DFT results

Ca2Pd2Bi in C2/c, (010) surface, 5.6 Å film
functional: r2SCAN
work function: 3.55 eV

monoclinic Pt2S3Se in #8, two-dimensional crystal, 1 ML
functional: r²SCAN+D3(BJ)
formation energy from the elements: -0.40 eV per atom

monoclinic KCrC4H4O10 in #12
functional: HSE06
computed max. energy gap near EF: 5.041 eV
computed energy gap between occupied and unoccupied states: 5.041 eV
maximum spin magnetic moment on a single atom: 2.602 μB

Sb3AsTe3 in Pm
functional: MS0
computed energy gap: 0.00 eV

tetragonal Pt (110) in #139, 21.3 Å thick film
functional: HSE06
remark: doubtful: it includes the strain energy of another functional's geometry
surface energy γ: 1.46 J/m^2
experiment: Pt (Fm-3m): mean surface energy = 2.28 J/m² (solid at melting point)

triclinic V2MoSe6 in #2, W-for-Mo substitution (W_Mo), substituted fraction x = 1/4
functional: HSE06+D3(BJ)
density of states within about 0.4 eV of the Fermi energy: 0.211 states/eV per atom

tetragonal CaPdPtGe2 (100) in #119, 8.6 Å thick film
functional: PBEsol
surface energy γ: 1.04 J/m^2

tetragonal AgHg2BSe4 (100) in #82, 14.4 Å thick film
functional: PBEsol
computed direct band gap: 0.517 eV

cubic AgBC4N4 in #215, Te-for-Ag substitution (Te_Ag), substituted fraction x = 1/4
functional: vdW-DF-cx
computed max. energy gap near EF: 2.168 eV
computed energy gap between occupied and unoccupied states: 0.537 eV

orthorhombic Ba5Ca in #38, neutral Ca vacancy (V_Ca), 36-atom host supercell, Ca-rich regime
functional: optB88-vdW
remark: doubtful: it includes the strain energy of another functional's geometry
E_form: 0.99 eV

orthorhombic FeCoPBr in #25
functional: rev-vdW-DF2
V/N: 17.2 Å³/atom

orthorhombic Ag2SnSe3 (010) in #44, 18.9 Å thick film
functional: PBEsol
work function: 5.00 eV

cubic Co3PtAl4 in #229
functional: r2SCAN
ν_VRH: 0.263
polycrystalline longitudinal sound velocity: 6.240 km s⁻¹
transverse sound velocity vt of the polycrystalline aggregate: 3.540 km s⁻¹
θD from the mean sound velocity: 508.0 K

TaVP2O10 in P4mm
functional: r2SCAN
computed energy gap: 1.66 eV

tetragonal WPtNi (110) in #107, 9.6 Å thick film
functional: PET-OMat-S (machine-learned potential)
surface energy γ: 2.53 J/m^2

orthorhombic Mn2Co2Ni2Au2N in #69
functional: optB88-vdW
remark: doubtful: it includes the strain energy of another functional's geometry
energy relative to the composition-weighted average of Mn2Ni4Au2N and Mn2Co4Au2N in their I4/mmm forms: 8.638 meV atom⁻¹